DFT results

Compound  Symmetry  System  Theory  Remark  Maximum zone-center phonon frequency (no LO-TO splitting) [1/cm]
ZnSO4  F-43m  at 6 GPa  GGA-PBEsol  without LO-TO splitting  1212